{"formula": "YRh2B2C", "sg": "I4/mmm", "case": "at 20 GPa", "xc": "PBEsol+DMFT", "largest long-lived d-shell local moment in the paramagnetic state [μB]": 0.038, "max. instantaneous d moment [μB]": 1.210, "quasiparticle mass enhancement factor m*/m_b": 1.051}
{"formula": "Nb2Fe3Al", "sg": "P4/mmm", "xc": "PBEsol+DMFT", "largest long-lived d-shell local moment in the paramagnetic state [μB]": 0.863, "max. instantaneous d moment [μB]": 1.862, "quasiparticle mass enhancement factor m*/m_b": 1.923}
{"formula": "HfAlNbN3 (hafnium aluminum niobium nitride)", "sg": "P-3m1, No. 164", "case": "P-3m1 order with 0% unlike pairs", "xc": "PBEsol+DMFT", "largest long-lived d-shell local moment in the paramagnetic state [μB]": 0.118, "max. instantaneous d moment [μB]": 1.609, "quasiparticle mass enhancement factor m*/m_b": 1.084}
{"formula": "Fe5Co2 intermetallic", "sg": "C2/m, No. 12", "xc": "PBEsol+DMFT", "largest long-lived d-shell local moment in the paramagnetic state [μB]": 2.000, "max. instantaneous d moment [μB]": 2.451}
{"formula": "Hf2VPt intermetallic", "sg": "P4/mmm, No. 123", "xc": "PBEsol+DMFT", "largest long-lived d-shell local moment in the paramagnetic state [μB]": 1.006, "max. instantaneous d moment [μB]": 2.103, "quasiparticle mass enhancement factor m*/m_b": 1.724}
{"formula": "Co2AlSn2 intermetallic", "sg": "P-3m1, No. 164", "xc": "PBEsol+DMFT", "largest long-lived d-shell local moment in the paramagnetic state [μB]": 0.082, "max. instantaneous d moment [μB]": 1.323, "quasiparticle mass enhancement factor m*/m_b": 1.290}
{"formula": "CrFe3Te4", "sg": "P-43m", "case": "-3% biaxial strain in the (001) plane", "xc": "PBEsol+DMFT", "largest long-lived d-shell local moment in the paramagnetic state [μB]": 1.984, "max. instantaneous d moment [μB]": 2.598}
{"formula": "Hf2Mn3Ga intermetallic", "sg": "R-3m, No. 166", "case": "at 20 GPa", "xc": "PBEsol+DMFT", "largest long-lived d-shell local moment in the paramagnetic state [μB]": 0.468, "max. instantaneous d moment [μB]": 2.017, "quasiparticle mass enhancement factor m*/m_b": 1.456}
{"formula": "Ni7Cu2 intermetallic", "sg": "P-31m, No. 162", "case": "at 4 GPa", "xc": "PBEsol+DMFT", "largest long-lived d-shell local moment in the paramagnetic state [μB]": 0.308, "max. instantaneous d moment [μB]": 1.023, "quasiparticle mass enhancement factor m*/m_b": 2.158}
{"formula": "CoPd3Ni3 intermetallic", "sg": "R3m, No. 160", "xc": "PBEsol+DMFT", "largest long-lived d-shell local moment in the paramagnetic state [μB]": 1.499, "max. instantaneous d moment [μB]": 1.884, "quasiparticle mass enhancement factor m*/m_b": 2.898}
{"formula": "DyMnSb2 (dysprosium manganese antimonide)", "sg": "P4/nmm, No. 129", "xc": "PBEsol+DMFT", "largest long-lived d-shell local moment in the paramagnetic state [μB]": 3.414, "max. instantaneous d moment [μB]": 3.580}
{"formula": "TiCoSi (titanium cobalt silicide)", "sg": "Pnma, No. 62", "case": "at 2 GPa", "xc": "PBEsol+DMFT", "largest long-lived d-shell local moment in the paramagnetic state [μB]": 0.155, "max. instantaneous d moment [μB]": 1.615, "quasiparticle mass enhancement factor m*/m_b": 1.252}
{"formula": "Fe5Ge2 (iron germanide)", "sg": "Ibam, No. 72", "case": "-2% biaxial strain in the (001) plane", "xc": "PBEsol+DMFT", "largest long-lived d-shell local moment in the paramagnetic state [μB]": 2.038, "max. instantaneous d moment [μB]": 2.431}
{"formula": "Ir2Rh3Pt2", "sg": "C2/m", "xc": "PBEsol+DMFT", "largest long-lived d-shell local moment in the paramagnetic state [μB]": 0.150, "max. instantaneous d moment [μB]": 1.294, "quasiparticle mass enhancement factor m*/m_b": 1.109}
{"formula": "MnCo2Ge (manganese cobalt germanide)", "sg": "Fm-3m, No. 225", "xc": "PBEsol+DMFT", "largest long-lived d-shell local moment in the paramagnetic state [μB]": 3.405, "max. instantaneous d moment [μB]": 3.584}
{"formula": "V3Se4 (vanadium selenide)", "sg": "P-1, No. 2", "case": "+1.5% uniaxial strain along [100]", "xc": "PBEsol+DMFT", "largest long-lived d-shell local moment in the paramagnetic state [μB]": 2.187, "max. instantaneous d moment [μB]": 2.598}
{"formula": "TiIrCuAl5", "sg": "P3m1", "xc": "PBEsol+DMFT", "largest long-lived d-shell local moment in the paramagnetic state [μB]": 0.213, "max. instantaneous d moment [μB]": 1.690, "quasiparticle mass enhancement factor m*/m_b": 1.122}
{"formula": "Pd2PtNi3 intermetallic", "sg": "R-3m, No. 166", "xc": "PBEsol+DMFT", "largest long-lived d-shell local moment in the paramagnetic state [μB]": 0.474, "max. instantaneous d moment [μB]": 1.062, "quasiparticle mass enhancement factor m*/m_b": 2.118}
{"formula": "GdNiO2", "sg": "P4/mmm", "case": "at 12 GPa", "xc": "PBEsol+DMFT", "largest long-lived d-shell local moment in the paramagnetic state [μB]": 0.672, "max. instantaneous d moment [μB]": 1.072, "quasiparticle mass enhancement factor m*/m_b": 6.996}
{"formula": "V2AlB2", "sg": "Cmmm", "case": "on the lattice of Mn2AlB2", "xc": "PBEsol+DMFT", "largest long-lived d-shell local moment in the paramagnetic state [μB]": 0.297, "max. instantaneous d moment [μB]": 1.802, "quasiparticle mass enhancement factor m*/m_b": 1.279}
{"formula": "HfMnSb", "sg": "P4/nmm", "case": "on the lattice of TiMnSb", "xc": "PBEsol+DMFT", "largest long-lived d-shell local moment in the paramagnetic state [μB]": 0.341, "max. instantaneous d moment [μB]": 1.899, "quasiparticle mass enhancement factor m*/m_b": 1.354}
{"formula": "Pt6Ni5Si (platinum nickel silicide)", "sg": "Cmmm, No. 65", "xc": "PBEsol+DMFT", "largest long-lived d-shell local moment in the paramagnetic state [μB]": 0.405, "max. instantaneous d moment [μB]": 1.065, "quasiparticle mass enhancement factor m*/m_b": 1.826}
{"formula": "Co3Ni", "sg": "P-6m2", "case": "at 16 GPa", "xc": "PBEsol+DMFT", "largest long-lived d-shell local moment in the paramagnetic state [μB]": 0.640, "max. instantaneous d moment [μB]": 1.563, "quasiparticle mass enhancement factor m*/m_b": 1.915}
{"formula": "LiMgCoPb intermetallic", "sg": "F-43m, No. 216", "case": "on the lattice of LiMgPtPb", "xc": "PBEsol+DMFT", "largest long-lived d-shell local moment in the paramagnetic state [μB]": 0.633, "max. instantaneous d moment [μB]": 1.453, "quasiparticle mass enhancement factor m*/m_b": 1.908}